crystal, symmetry, theory, result
CsCl-type RhZr, -, GGA-PBE, ΔE vs. competing phases 59 meV atom⁻¹
Mn2TiGe2, "I4/mmm, no. 139", r²SCAN, ΔE vs. competing phases 191 meV atom⁻¹
VCuSi2, P4/nmm, r²SCAN, ΔE vs. competing phases 31 meV atom⁻¹
Hg4Cs3F12, "P4/mmm, no. 123", r²SCAN, ΔE vs. competing phases 19 meV atom⁻¹
BaTl2Cl4, "P4/mmm, no. 123", r2SCAN+rVV10, ΔE vs. competing phases 57 meV atom⁻¹
Li2Rh4ZnGa, P4/mmm, r²SCAN, ΔE vs. competing phases 53 meV atom⁻¹
LaCsF4, "P4/mmm, no. 123", r2SCAN+rVV10, ΔE vs. competing phases 36 meV atom⁻¹
LiMnCrF6, Immm, GGA-PBE, ΔE vs. competing phases 31 meV atom⁻¹
VRhO4, "P2/c, no. 13", r²SCAN, ΔE vs. competing phases 33 meV atom⁻¹
CrNi3B4, Pm, r²SCAN, ΔE vs. competing phases 22 meV atom⁻¹; total density of states (TDOS) at EF 0.34 per eV per atom
WVNaO6, "P3, no. 143", r²SCAN, ΔE vs. competing phases 39 meV atom⁻¹
RbNaSe, P63/mmc, r2SCAN+rVV10, ΔE vs. competing phases 57 meV atom⁻¹